DFT results

r2SCAN+rVV10 gives a freestanding (001)-oriented monoclinic Hf0.5Zr0.5O2 (P21/c) thin film with a thickness of 8 cation layers (cations ordered in alternating Hf and Zr planes, 2 H2O per surface, in-plane cell area 27 Å²) (remark: not checked against measurements; sensitive to the arrangement of H) a change from the bulk in the spacing between cation layers 1 and 2 (counted from the face with the higher vacuum level) of 1.1 %, a change from the bulk in the spacing between cation layers 2 and 3 (counted from the face with the higher vacuum level) of 0.1 %, a change from the bulk in the spacing between cation layers 3 and 4 (counted from the face with the higher vacuum level) of 0.1 %, a change from the bulk in the spacing between cation layers 4 and 5 (counted from the face with the higher vacuum level) of 0.0 %, a change from the bulk in the spacing between cation layers 5 and 6 (counted from the face with the higher vacuum level) of 0.0 % and a change from the bulk in the spacing between cation layers 6 and 7 (counted from the face with the higher vacuum level) of 0.0 %.
r2SCAN+rVV10 predicts that a freestanding (001)-oriented monoclinic ZrO2 (P21/c) thin film with a thickness of 6 cation layers (surface loading of 2 NH3 for every 27 Å² of each face) (remark: not checked against measurements) has a change from the bulk in the spacing between cation layers 1 and 2 (counted from the surface, mean of both faces) of 0.6 %, a change from the bulk in the spacing between cation layers 2 and 3 (counted from the surface, mean of both faces) of 0.0 % and a change from the bulk in the spacing between cation layers 3 and 4 (counted from the surface, mean of both faces) of 0.1 %.
r2SCAN+rVV10 gives a substrate-free HfO2 film with a thickness of 6 cation layers, cut parallel to the (100) plane of the polar Pca21 crystal (2 × 1 surface unit cell, both faces bare, polar direction [001]) (remark: this method missed its lab check) a change from the bulk in the spacing between cation layers 1 and 2 (counted from the surface, mean of both faces) of 1.4 %, a change from the bulk in the spacing between cation layers 2 and 3 (counted from the surface, mean of both faces) of 1.0 % and a change from the bulk in the spacing between cation layers 3 and 4 (counted from the surface, mean of both faces) of 0.6 %.